infinite-layer SrCuO2 (+2.25% uniaxial strain along [100]) was studied in r²SCAN, where its average volume per atom equals 13 Å³ per atom.
PbZnCd2Se2Te2 (space group Cm) was studied in OFR2, where its enthalpy of mixing ΔH_mix from the Cm end members PbCd3Se2Te2 and PbZn3Se2Te2 equals -8.810 meV atom⁻¹.
Sr2RhAl (space group R3m) was studied in HSE06 (remark: doubtful: it includes the strain energy of another functional's geometry), where its enthalpy of formation equals -0.5 eV atom⁻¹.
Nb4MoAl (space group P4/mmm) was studied in rev-vdW-DF2, where its density of electronic states g(E) within roughly 0.2 eV on either side of the Fermi level equals 0.591 states/eV per atom.
Within HSE12, CdGaAsS (space group R3m) (+1% biaxial strain in the (0001) plane) is found to have a calculated minimum direct energy gap of 1.633 eV.
Within PBEsol, Ru2Al3 (space group I4/mmm) (-4.5% biaxial strain in the (110) plane, other dimensions held) (remark: without LO-TO splitting) is found to have a highest Γ-point phonon frequency of 476 cm-1.
Within HISS, Hf2GeAs3 (space group P-4m2) (remark: doubtful) is found to have a density of electronic states g(E) within roughly 0.4 eV on either side of the Fermi level of 0.300 states/eV per atom.
Co4Hf3V (space group Im-3m) was studied in r²SCAN-L, where its density of electronic states g(E) within roughly 0.4 eV on either side of the Fermi level equals 0.604 states/eV per atom, its spin polarization around the Fermi energy equals 72.10 %, its maximum site-projected spin moment equals 1.653 Bohr magnetons and its enthalpy of mixing ΔH_mix from the Pm-3m end members CoV and CoHf equals 30.12 meV atom⁻¹.
Within HSE06, BaMg (space group Cmcm) (remark: doubtful: it relaxed to a cell whose proportions differ from the given one's by over 8%) is found to have a calculated energy gap of 0.0 eV.
Within LDA, MgCd2BeSe4 (space group Pm) is found to have a calculated minimum direct energy gap of 1.076 eV.
Hf4RuAl (space group I422) was studied in PBEsol, where its elastic stiffness c33 equals 181.5 GPa, its elastic stiffness c44 equals 39.13 GPa, its polycrystalline Poisson's ratio ν (Hill average) equals 0.373, its longitudinal sound speed in the polycrystalline material equals 3.892 km/s, its vt (polycrystal) equals 1.749 km/s and its ΘD (elastic) equals 219.7 K.
SnGeSi4 (space group P3m1) (at 8 GPa) was studied in HSE06, where its calculated energy gap equals 0.5 eV.